First-principles data

zinc-blende ZnS(110) at one H2S per top Zn, of which 1/3 have split into SH and H, surface Zn atom (bonded to 3 S, and to Cl of the adsorbate; 2.0 Å below the adsorbate-free surface's top heavy atom) beside reacted HCl (split into Cl (on Zn) and H (on S)), adsorbed at an areal density of 0.82/nm²
functional: PBEsol ΔSCF on r2SCAN+rVV10 geometries
remark: its lab check passed, but had no case like this; the surface is metastable, as it has a lower form; other products may be lower
XPS chemical shift of Zn 2p3/2 from the substrate component: -0.18 eV

B4 zinc(II) oxide, Cu at the Zn position, +1 charge state with 2 unpaired e⁻
functional: DFT-HSE06
remark: its small supercell probably lowers the symmetry; from a small supercell, whose images affect the defect strongly
Cu self-force constant along the softest principal axis: 10.9 eV/Å²
Cu self-force constant in the principal direction of intermediate stiffness: 12.2 eV/Å²
on-site IFC of Cu (stiffest axis): 15.8 eV/Å²